{"formula": "reaction Cu(hfac)(vtms)* → Cu(vtms)* + hfac* on Cu(111)", "case": "hfac: hexafluoroacetylacetonate, vtms: vinyltrimethylsilane, SiC5H12", "xc": "rev-vdW-DF2", "remark": "this method puts whole depositions too far uphill", "reaction energy relative to isolated adsorbed species, without coadsorbate interactions [eV]": 0.30}
{"formula": "osmium (Os)", "sg": "P6_3/mmc", "case": "isolated [10-10] nanowire with a diameter of 0.95 nm, made, 24 atoms per period", "xc": "RPBE on rescaled r2SCAN geometries", "remark": "functionals differ widely on its moments", "Fermi-level DOS per atom [states/(eV atom)]": 1.22}
{"formula": "gas-phase reaction Ir(iPr-amd)(chd) + H2 → IrH(chd) + HiPr-amd", "case": "chd: 1,3-cyclohexadiene, iPr-amd: N,N'-diisopropylacetamidinato", "xc": "CCSD(T)//PBE0-D3(BJ)", "remark": "not checked against measurements", "298 K reaction enthalpy [kJ mol⁻¹]": 164.6}
{"formula": "molybdenum monophosphide (MoP)", "sg": "P-6m2", "case": "freestanding 0.8-nm-thick (0001)-oriented thin film, thickness 5 atomic layers, two Mo-terminated surfaces, plus an ordered top-side H adlayer, areal density 5.5 at./nm²", "xc": "r²SCAN", "remark": "magnetic here, unlike the bulk, perhaps spuriously; functionals differ widely on its moments", "electronic density of states D(E_F) per atom of the conducting material [states/(eV atom)]": 0.804}